CdGeN2 (I-42d), start: r²SCAN; G0W0 from r²SCAN; minimum direct gap from r²SCAN-based G₀W₀ 2.09 eV; E<sub>g</sub>,dir − E<sub>g</sub> (G0W0 on r2SCAN) 0.00 eV
Ba2InTaO6 (Fm-3m); G0W0 from r²SCAN; minimum direct gap from r²SCAN-based G₀W₀ 6.38 eV; E<sub>g</sub>,dir − E<sub>g</sub> (G0W0 on r2SCAN) 0.03 eV